the Bethe-Salpeter equation (on r2SCAN's bands) predicts that SbOCl [P21/m] has a BSE binding energy of the lowest singlet exciton of 0.335 eV and an energy of the first bright exciton relative to the lowest singlet exciton of 0.000 meV.

LDA predicts that RbPCl6 [R-3m, no. 166] has an attenuation length at a wavelength of 30.4 nm from time-dependent DFT of 135.0 nm, an attenuation length at a wavelength of 58.4 nm from time-dependent DFT of 9.2 nm, a TDDFT reflectance at 30.4 nm of 0.46 %, a TDDFT reflectance at 58.4 nm of 11.4 % and a ratio of the absorption depth at 30.4 nm to that at 58.4 nm of 14.7.

HSE06+D3 predicts that Cs2AgScCl6 [Fm-3m] has a calculated smallest direct gap of 4.99 eV, a density of 3.77 g cm⁻³ and an E_compound − E_competing phases of -12 meV/atom.

r2SCAN+rVV10 gives TlLuSe2 [R-3m, no. 166] a lowest zone-center optical phonon frequency of 43 cm⁻¹, a wavenumber of the highest vibrational mode at the Brillouin zone center with TO–LO splitting of 201 cm⁻¹ and an average polar-mode frequency ⟨ω⟩ of 73 cm⁻¹.

PBEsol with the coupling to phonons gives La7Lu [Fm-3m, no. 225] a Sommerfeld constant γ of 56.29 mJ/(mol K²).

at 0 K, the Pockels tensor gives K3NbWO7 [Pnnm] a largest linear electro-optic coefficient at constant strain of 0.00 pm/V, a constant-strain n³r normalised by the permittivity along the field for the most favourable direction of 0.00 pm/V and a maximum clamped electro-optic figure of merit n³r of 0.00 pm/V.

an independent-particle absorption spectrum (r2SCAN+D4, shifted to HSE06's gap) gives HfTiS4 [P-3m1] an IPA optical dielectric constant of 9.88, a long-wavelength birefringence in the independent-particle approximation of 0.639, an independent-particle refractive index in the long-wavelength limit of 3.14 and a calculated absorption onset relative to the band gap of 0.16 eV.

r2SCAN+rVV10 gives BiPdTe [P-3m1, no. 164] a net magnetization of 0.00 μB per atom.

r2SCAN, averaged at 300 K gives silver niobate [Ima2, no. 46] a ⟨m_h*⟩ of 4.39 mₑ.

r2SCAN+rVV10 predicts that half-Heusler LiCdSb has a volume of 24.5 Å3/atom.

r²SCAN gives CaAgP [P-62m, no. 189] a net magnetization of 0.00 μB per atom.

r2SCAN+rVV10 gives KScO2 [P63/mmc, no. 194] a density of 3.57 g cm⁻³ and an atomisation energy per atom of 5.80 eV/atom. Experiment gives KScO2 (α-NaFeO2 type, R-3m) a density of 3.46 g/cm³ (powder).

r2SCAN+rVV10 gives CsNa2MgP [P4/nmm, no. 129] a ΔE_f of -0.42 eV/atom.

r2SCAN+rVV10 predicts that CsRbI3 [Cmmm, no. 65] has a ΔE_f of -1.32 eV/atom.

r2SCAN+rVV10 predicts that SnICl [P63mc, no. 186] has a density of 4.48 g cm⁻³, an E_compound − E_competing phases of 67 meV/atom and an atomisation energy per atom of 2.90 eV/atom.

PBEsol gives NaPdH [P4/mmm, no. 123] a net magnetization of 0.00 μB per atom.

r²SCAN gives Cs2PoSeS [C2/m, no. 12] (remark: without LO-TO splitting) a highest Γ-point phonon frequency of 229 cm⁻¹.

r²SCAN gives LuNiAs [P-62m, no. 189] a volume of 16.5 Å3/atom.

r²SCAN predicts that Li4RuRhSi3 [Imm2, no. 44] has a density of 3.68 g cm⁻³, an E_compound − E_competing phases of 258 meV/atom, an atomisation energy per atom of 3.84 eV/atom and a total density of states (TDOS) at E_F of 0.25 per eV per atom.

Boltzmann equation in r2SCAN gives LuTaN2 [R3m] (temperature: 300) a directionally averaged lattice contribution to the thermal conductivity at 300 K (DFT, r2SCAN) of 80.0 W/(m K).

r2SCAN+rVV10 predicts that SrZnPF [P4/nmm, no. 129] has a ΔE_f of -2.14 eV/atom.

the static χ⁽²⁾, static, by perturbation theory gives anorpiment (As2S3) [P-1] a maximum co-polarised NLO coefficient d in the static limit of 0.00 pm/V and a powder average of the second-order non-linear coefficient d at zero frequency of 0.00 pm/V.

HSE06 predicts that K2Se3 [Cmc21] has a calculated smallest direct gap of 1.64 eV.

time-dependent LDA predicts that TiTa4C5 [I4/m] has a main peak position of the TDDFT energy-loss function of 25.8 eV.